Calculated properties

Within r2SCAN+rVV10, a surface Ir atom (bonded to H and 9 Ir; level with the adsorbate-free surface's top heavy atom; one of 2 alike) beside the adsorbed product of the step C5H5* → C5H4* + H* (earlier: Cp is adsorbed alone) on clean Ir(111) (coverage 0.98 per nm²) (remark: the product may have lower forms) is found to have a bond length Ir-H of 1.93 Å, a shortest bond length Ir-Ir of 2.64 Å and a longest bond length Ir-Ir of 2.85 Å.